Calculated properties

- SnGe3Se4 (Pm), -2% uniaxial strain along [100]: HSE06@PBE theoretical smallest direct gap 1.265 eV
- cubic TiSiO₄ (F4̄3m, No. 216): PBE0 theoretical smallest direct gap 6.777 eV